Relaxed structures from a DFT study of interstitial Ni at the P core of the 90° Shockley partial in GaP (F-43m)

They can include metastable forms and reference structures, such as a clean host or a free molecule. Learned potentials proposed many of the starting structures, and made any amorphous part.

The defect in the dipole's cell (Ga288NiP288, charge -3, net moment 1 μB), relaxed in r2SCAN:
577
Lattice="18.8726 -18.9398 0.0166 21.1277 18.9398 -0.0294 0 0 15.4207" pbc="T T T"
P 19.646 -16.178 0.039
Ga 21.842 -15.374 0.03
P 15.061 -13.023 0.027
P 21.741 -13.011 0.018
Ga 17.292 -12.233 0.025
P 10.55 -9.862 0.02
P 17.27 -9.863 0.015
Ga 12.796 -9.068 0.01
Ga 19.5 -9.073 0.01
P 19.544 -6.708 0.006
Ga 8.267 -5.875 0.019
Ga 15.095 -5.909 0.005
P 8.183 -3.513 0.021
Ga 3.68 -2.752 0.027
Ga 17.49 -2.76 0
P 17.816 -0.409 -0.001
P 36.758 -0.426 0.021
P 34.072 2.72 0.018
Ga 29.401 3.488 -0.012
Ga 36.303 3.548 0.016
Ga 15.989 3.616 -0.007
P 22.666 5.926 -0.013
P 29.411 5.879 -0.014
P 16.062 5.957 -0.011
Ga 18.27 6.722 -0.013
Ga 24.907 6.713 -0.016
Ga 31.666 6.679 -0.006
P 18.297 9.069 -0.016
P 24.948 9.079 -0.01
Ga 13.882 9.812 -0.013
Ga 20.505 9.869 -0.011
Ga 27.184 9.874 -0.007
P 13.867 12.145 -0.004
P 20.479 12.223 -0.009
P 27.166 12.242 -0.009
Ga 22.69 13.021 -0.008
P 22.599 15.376 -0.006
Ga 18.15 16.15 -0.008
Ga 30.639 -2.942 0.079
P 3.361 -0.395 0.092
Ga 1.129 0.403 0.059
Ga 7.603 0.398 0.055
Ga 13.374 0.594 0.236
P 31.189 -0.655 0.424
Ga 11.157 0.593 1.3
P 33.159 -0.651 1.474
P 11.771 -3.433 1.793
P 10.543 2.839 1.827
P 25.036 -12.97 1.917
Ga 20.627 -12.229 1.946
P 13.898 -9.897 1.945
P 20.606 -9.866 1.936
P 27.212 -9.841 1.909
Ga 16.139 -9.09 1.946
Ga 22.821 -9.059 1.931
Ga 29.429 -9.106 1.922
P 29.423 -6.772 1.926
P 16.189 -6.711 1.944
P 22.861 -6.701 1.926
P 9.449 -6.634 1.942
Ga 18.436 -5.922 1.935
Ga 25.082 -5.911 1.918
Ga 11.708 -5.823 1.879
P 18.567 -3.555 1.936
P 25.187 -3.552 1.915
Ga 33.761 -2.935 1.868
Ga 20.819 -2.75 1.92
Ga 27.413 -2.782 1.92
Ga 14.118 -2.702 1.905
P 21.129 -0.396 1.905
P 27.664 -0.422 1.859
Ga 16.816 0.396 1.946
Ga 23.401 0.406 1.861
P 4.074 2.768 1.939
P 17.025 2.761 1.918
P 23.665 2.764 1.892
Ga 32.784 3.408 1.926
Ga 25.941 3.533 1.881
Ga 6.238 3.622 1.898
Ga 19.239 3.558 1.919
Ga 12.704 3.68 1.894
P 32.764 5.823 1.922
P 19.348 5.918 1.917
P 26.031 5.91 1.9
P 12.755 6.007 1.915
Ga 14.972 6.726 1.919
Ga 21.569 6.718 1.917
Ga 28.287 6.693 1.918
Ga 8.361 6.76 1.873
P 14.983 9.063 1.922
P 21.61 9.08 1.919
P 28.321 9.082 1.917
Ga 17.192 9.84 1.911
Ga 23.836 9.877 1.92
P 17.168 12.183 1.9
P 23.817 12.24 1.923
Ga 19.358 13.007 1.916
Ga 26.044 13.048 1.926
P 19.264 15.358 1.919
Ga 21.452 16.165 1.915
P 21.171 18.523 1.92
P 16.313 -16.209 1.959
Ga 18.521 -15.388 1.968
P 18.41 -13.027 1.953
Ga 13.891 -12.3 1.965
Ga 9.433 -9.034 1.951
Ga 31.647 -6.093 1.965
P 31.62 -3.783 2.003
P 4.84 -3.527 1.962
Ga 7.068 -2.681 1.989
P 14.623 -0.385 1.974
Ga 4.479 0.413 2.007
Ga 29.854 0.376 2.041
Ga 37.809 0.379 1.954
P 30.42 2.692 1.96
P 6.762 -0.323 2.112
P 11.31 -0.349 3.523
Ga 32.865 0.166 3.703
Ga 26.13 -9.058 3.842
P 12.807 -6.65 3.838
P 26.152 -6.708 3.847
P 21.893 -3.555 3.845
P 34.884 -3.637 3.811
Ga 24.126 -2.75 3.842
Ga 10.755 -2.644 3.772
P 24.395 -0.393 3.82
Ga 26.63 0.414 3.812
P 13.732 2.769 3.809
P 20.326 2.758 3.84
P 27.005 2.758 3.837
P 7.28 2.896 3.845
Ga 15.939 3.549 3.841
Ga 22.569 3.558 3.83
Ga 9.473 3.671 3.773
P 16.036 5.91 3.846
P 22.681 5.925 3.837
P 9.462 6.01 3.791
Ga 18.249 6.7 3.845
Ga 24.924 6.716 3.835
Ga 11.666 6.764 3.84
P 11.664 9.096 3.839
P 18.281 9.056 3.844
P 24.969 9.092 3.841
Ga 20.492 9.86 3.846
Ga 27.211 9.904 3.847
P 20.461 12.217 3.85
P 27.221 12.293 3.846
Ga 16.067 12.965 3.819
Ga 22.672 13.013 3.848
P 19.644 -16.183 3.892
Ga 21.845 -15.376 3.884
P 15.005 -13.157 3.883
P 21.742 -13.014 3.87
Ga 17.238 -12.296 3.878
Ga 23.945 -12.208 3.858
P 10.544 -9.879 3.875
P 17.248 -9.912 3.867
P 23.919 -9.849 3.855
Ga 12.78 -9.052 3.862
Ga 19.481 -9.1 3.862
P 19.536 -6.73 3.857
Ga 15.071 -5.887 3.868
Ga 21.765 -5.917 3.851
Ga 28.371 -5.948 3.855
Ga 8.338 -5.775 3.876
P 28.428 -3.598 3.858
P 15.171 -3.513 3.874
P 8.365 -3.361 3.882
Ga 30.643 -2.86 3.924
Ga 3.644 -2.761 3.878
Ga 17.461 -2.747 3.859
P 3.321 -0.402 3.881
P 17.803 -0.396 3.906
P 36.78 -0.429 3.862
Ga 1.083 0.392 3.88
Ga 13.518 0.388 3.884
Ga 20.054 0.4 3.854
P 33.839 2.597 3.885
Ga 36.211 3.346 3.866
Ga 29.307 3.513 3.897
P 29.38 5.893 3.863
Ga 31.647 6.654 3.859
Ga 13.889 9.819 3.859
P 13.88 12.145 3.876
P 22.568 15.369 3.85
Ga 18.168 16.177 3.851
P 30.698 -0.492 3.999
Ga 7.743 0.592 4.108
Ni 34.997 0.718 4.287
Ga 9.955 0.588 5.17
P 33.939 -0.577 5.702
P 10.519 2.836 5.681
Ga 12.718 3.59 5.744
Ga 8.368 6.758 5.732
P 16.296 -16.232 5.837
Ga 18.504 -15.4 5.817
P 18.402 -13.035 5.804
P 25.038 -12.967 5.796
Ga 13.875 -12.311 5.796
Ga 20.621 -12.235 5.795
P 13.893 -9.907 5.781
P 20.599 -9.87 5.79
P 27.224 -9.836 5.765
Ga 16.133 -9.103 5.788
Ga 22.815 -9.062 5.778
Ga 29.439 -9.074 5.778
Ga 9.431 -9.041 5.802
P 16.189 -6.726 5.78
P 22.853 -6.704 5.778
P 29.448 -6.738 5.779
P 9.446 -6.641 5.801
Ga 31.661 -5.978 5.808
Ga 18.433 -5.933 5.781
Ga 25.073 -5.909 5.773
Ga 11.703 -5.829 5.783
P 31.683 -3.652 5.847
P 4.815 -3.554 5.794
P 18.565 -3.569 5.774
P 25.172 -3.554 5.772
P 11.758 -3.434 5.779
Ga 33.881 -2.869 5.789
Ga 20.812 -2.762 5.77
Ga 27.394 -2.763 5.786
Ga 7.028 -2.696 5.79
Ga 14.076 -2.682 5.822
P 21.111 -0.407 5.772
P 27.622 -0.41 5.755
Ga 37.8 0.338 5.82
Ga 4.312 0.402 5.835
Ga 16.664 0.401 5.829
Ga 23.337 0.415 5.753
P 30.38 2.674 5.836
P 4.066 2.772 5.797
P 17.007 2.755 5.774
P 23.642 2.769 5.768
Ga 32.723 3.4 5.828
Ga 19.235 3.544 5.766
Ga 6.24 3.623 5.793
Ga 25.906 3.56 5.774
P 32.748 5.819 5.795
P 12.747 5.945 5.753
P 19.347 5.909 5.769
P 26.018 5.927 5.774
Ga 14.958 6.708 5.775
Ga 21.57 6.707 5.767
Ga 28.275 6.702 5.796
P 14.978 9.053 5.786
P 21.607 9.069 5.77
P 28.316 9.087 5.782
Ga 17.182 9.851 5.769
Ga 23.834 9.863 5.77
P 17.152 12.199 5.769
P 23.808 12.225 5.771
Ga 19.349 13.011 5.781
Ga 26.032 13.028 5.77
P 19.251 15.36 5.79
Ga 21.443 16.169 5.785
P 21.197 18.531 5.809
P 6.499 -0.38 5.86
P 14.371 -0.327 5.941
Ga 29.873 0.318 6.023
P 9.803 -0.371 7.372
Ga 10.406 -2.667 7.618
Ga 9.489 3.643 7.624
P 19.643 -16.184 7.744
Ga 21.839 -15.377 7.736
P 15.037 -13.056 7.732
P 21.741 -13.013 7.722
Ga 17.268 -12.251 7.729
Ga 23.934 -12.182 7.71
P 10.54 -9.876 7.735
P 17.257 -9.879 7.722
P 23.913 -9.834 7.706
Ga 12.786 -9.08 7.71
Ga 19.487 -9.084 7.717
Ga 26.129 -9.057 7.691
P 12.833 -6.693 7.688
P 19.531 -6.718 7.714
P 26.151 -6.711 7.695
Ga 8.265 -5.877 7.729
Ga 15.09 -5.916 7.71
Ga 21.759 -5.918 7.706
Ga 28.367 -5.945 7.7
P 15.218 -3.552 7.705
P 21.874 -3.557 7.705
P 28.438 -3.607 7.693
P 8.183 -3.515 7.729
Ga 3.673 -2.754 7.737
Ga 17.486 -2.765 7.706
Ga 24.103 -2.751 7.694
P 17.811 -0.414 7.705
P 24.349 -0.394 7.696
Ga 20.04 0.4 7.691
Ga 26.58 0.403 7.664
P 26.992 2.749 7.709
P 34.001 2.67 7.713
P 7.332 2.784 7.698
P 20.312 2.756 7.7
P 13.803 2.892 7.697
Ga 36.24 3.505 7.713
Ga 15.994 3.612 7.702
Ga 22.553 3.56 7.701
P 22.668 5.922 7.701
P 29.379 5.881 7.735
P 9.458 5.985 7.654
P 16.066 5.954 7.702
Ga 11.667 6.736 7.675
Ga 18.272 6.727 7.696
Ga 24.909 6.71 7.708
Ga 31.642 6.659 7.723
P 11.665 9.073 7.678
P 18.294 9.076 7.697
P 24.948 9.077 7.705
Ga 13.874 9.845 7.708
Ga 20.505 9.868 7.699
Ga 27.185 9.868 7.714
P 13.855 12.185 7.73
P 20.474 12.222 7.703
P 27.166 12.238 7.705
Ga 16.059 12.962 7.716
Ga 22.686 13.019 7.703
P 22.592 15.374 7.706
Ga 18.138 16.168 7.726
P 34.865 -3.654 7.76
Ga 30.626 -2.768 7.761
P 31.037 -0.5 7.832
P 3.355 -0.398 7.805
P 36.725 -0.422 7.759
Ga 34.396 0.303 7.811
Ga 1.119 0.396 7.771
Ga 7.603 0.398 7.763
Ga 29.304 3.492 7.767
Ga 13.379 0.593 7.942
Ga 11.159 0.593 9.007
P 11.771 -3.435 9.501
P 10.545 2.839 9.535
P 25.038 -12.97 9.623
Ga 20.629 -12.229 9.648
P 13.897 -9.885 9.648
P 20.603 -9.867 9.642
P 27.219 -9.841 9.614
Ga 22.817 -9.065 9.637
Ga 29.443 -9.106 9.619
P 29.442 -6.777 9.614
P 22.85 -6.709 9.632
Ga 18.431 -5.923 9.644
Ga 25.07 -5.924 9.621
Ga 11.708 -5.825 9.585
P 18.554 -3.557 9.648
P 25.16 -3.569 9.614
Ga 20.801 -2.754 9.634
Ga 27.379 -2.792 9.598
Ga 14.119 -2.704 9.613
P 21.066 -0.397 9.644
P 27.626 -0.438 9.558
Ga 23.306 0.415 9.625
Ga 37.811 0.383 9.647
P 4.074 2.768 9.646
P 17.025 2.757 9.629
P 23.642 2.767 9.635
Ga 25.921 3.547 9.647
Ga 6.239 3.621 9.606
Ga 19.238 3.555 9.631
Ga 12.706 3.681 9.602
P 32.773 5.809 9.639
P 19.349 5.916 9.625
P 26.022 5.919 9.641
P 12.755 6.009 9.622
Ga 14.971 6.73 9.626
Ga 21.569 6.717 9.629
Ga 8.364 6.761 9.579
P 14.983 9.069 9.629
P 21.61 9.079 9.629
P 28.321 9.076 9.646
Ga 17.192 9.844 9.631
Ga 23.835 9.879 9.632
P 17.167 12.185 9.636
P 23.818 12.242 9.633
Ga 19.357 13.006 9.632
Ga 26.045 13.05 9.636
P 19.267 15.356 9.637
Ga 21.45 16.167 9.632
P 21.17 18.527 9.645
P 16.305 -16.192 9.665
Ga 18.516 -15.386 9.664
P 18.414 -13.022 9.654
Ga 13.888 -12.282 9.66
Ga 16.139 -9.085 9.651
Ga 9.431 -9.034 9.663
P 16.185 -6.708 9.652
P 9.448 -6.634 9.651
Ga 31.629 -5.957 9.676
P 31.605 -3.622 9.723
P 4.841 -3.525 9.67
Ga 33.779 -2.753 9.664
Ga 7.069 -2.68 9.697
P 33.34 -0.475 9.715
P 14.624 -0.386 9.684
Ga 29.911 0.274 9.727
Ga 4.481 0.413 9.714
Ga 16.817 0.393 9.657
P 30.459 2.63 9.682
Ga 32.816 3.376 9.651
Ga 28.285 6.683 9.668
P 6.763 -0.322 9.821
P 11.311 -0.349 11.231
Ga 26.114 -9.096 11.547
P 26.118 -6.759 11.548
P 12.808 -6.642 11.547
Ga 28.341 -6.06 11.538
P 28.341 -3.748 11.512
Ga 24.114 -2.758 11.54
Ga 10.757 -2.645 11.481
P 24.373 -0.402 11.542
Ga 26.603 0.372 11.465
Ga 34.571 0.351 11.451
P 13.729 2.769 11.519
Ga 15.937 3.546 11.55
Ga 9.474 3.672 11.481
P 9.462 6.011 11.5
Ga 11.667 6.765 11.548
P 11.664 9.097 11.547
P 19.642 -16.178 11.594
Ga 21.845 -15.378 11.59
P 15.068 -13.026 11.585
P 21.738 -13.018 11.577
Ga 17.294 -12.234 11.582
Ga 23.94 -12.221 11.565
P 10.549 -9.874 11.584
P 17.272 -9.867 11.575
P 23.904 -9.869 11.562
Ga 19.5 -9.077 11.57
Ga 12.784 -9.04 11.568
P 19.542 -6.714 11.566
Ga 15.073 -5.882 11.578
Ga 21.768 -5.914 11.559
Ga 8.34 -5.772 11.585
P 21.886 -3.554 11.555
P 34.871 -3.617 11.562
P 15.169 -3.51 11.586
P 8.367 -3.358 11.591
Ga 3.651 -2.758 11.587
Ga 17.458 -2.746 11.576
P 3.329 -0.399 11.593
P 17.785 -0.395 11.632
P 36.811 -0.413 11.597
Ga 1.096 0.401 11.588
Ga 13.518 0.388 11.595
Ga 20.028 0.403 11.593
P 27.049 2.716 11.565
P 34.079 2.71 11.564
P 20.314 2.76 11.561
P 7.28 2.897 11.555
Ga 29.402 3.427 11.618
Ga 36.295 3.544 11.559
Ga 22.552 3.568 11.558
P 29.412 5.84 11.597
P 16.035 5.906 11.55
P 22.674 5.933 11.556
Ga 18.249 6.692 11.553
Ga 24.914 6.731 11.558
Ga 31.666 6.66 11.561
P 18.286 9.045 11.553
P 24.967 9.102 11.558
Ga 13.883 9.838 11.554
Ga 20.494 9.857 11.556
Ga 27.209 9.913 11.562
P 13.87 12.171 11.56
P 20.469 12.214 11.558
P 27.221 12.299 11.558
Ga 16.061 12.982 11.555
Ga 22.677 13.015 11.558
P 22.578 15.372 11.561
Ga 18.162 16.167 11.562
Ga 30.48 -2.897 11.664
Ga 7.745 0.594 11.816
P 29.922 -0.597 12.117
Ga 9.957 0.588 12.879
P 27.878 -0.583 13.194
Ga 27.37 -2.881 13.423
P 33.553 -0.435 13.377
P 10.517 2.837 13.392
Ga 8.366 6.749 13.444
P 16.311 -16.182 13.531
Ga 18.526 -15.385 13.527
P 18.416 -13.019 13.515
P 25.034 -12.971 13.507
Ga 13.937 -12.229 13.51
Ga 20.632 -12.23 13.508
P 20.603 -9.866 13.501
P 13.919 -9.85 13.495
P 27.218 -9.847 13.476
Ga 16.16 -9.069 13.502
Ga 22.816 -9.068 13.488
Ga 29.435 -9.095 13.493
Ga 9.434 -9.035 13.509
P 29.434 -6.762 13.49
P 16.202 -6.701 13.494
P 22.848 -6.712 13.487
P 9.448 -6.637 13.511
Ga 31.651 -6.025 13.506
Ga 18.447 -5.918 13.495
Ga 25.068 -5.941 13.477
Ga 11.705 -5.827 13.495
P 31.627 -3.695 13.531
P 18.575 -3.557 13.49
P 25.149 -3.588 13.471
P 4.819 -3.549 13.504
P 11.758 -3.433 13.491
Ga 20.823 -2.754 13.487
Ga 33.767 -2.806 13.461
Ga 7.033 -2.694 13.5
Ga 14.075 -2.681 13.536
P 21.126 -0.4 13.495
Ga 4.32 0.405 13.545
Ga 16.652 0.403 13.55
Ga 23.357 0.416 13.474
Ga 37.829 0.399 13.524
P 4.063 2.773 13.507
P 16.998 2.756 13.488
P 23.654 2.771 13.478
Ga 19.224 3.546 13.482
Ga 32.935 3.525 13.494
Ga 6.238 3.621 13.503
Ga 12.716 3.592 13.455
Ga 25.926 3.554 13.458
P 12.743 5.947 13.464
P 19.342 5.908 13.481
P 26.025 5.924 13.48
P 32.832 5.902 13.492
Ga 14.956 6.705 13.476
Ga 21.562 6.712 13.48
Ga 28.285 6.7 13.49
P 14.977 9.049 13.477
P 21.607 9.073 13.482
P 28.32 9.086 13.487
Ga 17.187 9.833 13.475
Ga 23.831 9.871 13.482
P 17.168 12.177 13.468
P 23.811 12.231 13.482
Ga 19.36 13.005 13.485
Ga 26.034 13.035 13.479
P 19.271 15.361 13.489
Ga 21.458 16.175 13.494
P 21.203 18.541 13.515
P 6.504 -0.378 13.57
P 30.688 2.685 13.552
P 14.363 -0.326 13.656
Ga 31.353 0.369 13.686
P 9.803 -0.37 15.083
Ga 10.406 -2.666 15.331
P 24.519 -0.397 15.333
Ga 26.831 0.393 15.265
Ga 34.543 0.384 15.31
Ga 9.487 3.641 15.336
Ga 23.936 -12.182 15.424
P 23.914 -9.833 15.42
Ga 26.13 -9.06 15.404
P 12.838 -6.684 15.405
P 26.152 -6.711 15.409
Ga 28.371 -5.957 15.416
Ga 21.775 -5.91 15.419
P 34.867 -3.653 15.37
P 28.413 -3.603 15.399
P 15.222 -3.546 15.418
P 21.903 -3.546 15.415
Ga 24.142 -2.746 15.401
Ga 20.047 0.401 15.406
P 27.084 2.746 15.352
P 7.329 2.784 15.41
P 20.312 2.758 15.409
P 13.8 2.893 15.409
Ga 22.552 3.564 15.4
P 9.455 5.983 15.368
Ga 11.664 6.734 15.391
P 11.661 9.072 15.399
Ga 16.064 12.944 15.388
